Computed values

Crystal; Case; Theory; Remark; Minimum Ca–N interatomic distance in charge state +2 [angstrom]; Δr(Ca) from the lattice site, q = +2 [angstrom]; Minimum Ca–N interatomic distance in charge state +1 [angstrom]; Δr(Ca) from the lattice site, q = +1 [angstrom]; Minimum Ca–N interatomic distance in charge state 0 [angstrom]; Δr(Ca) from the lattice site, q = 0 [angstrom]
zinc-blende boron nitride; Ca at the B position (CaB); DD-RSH-CAM; this charge state isn't settled; 1.95; 0.22; 1.93; 0.27; 1.91; 0.21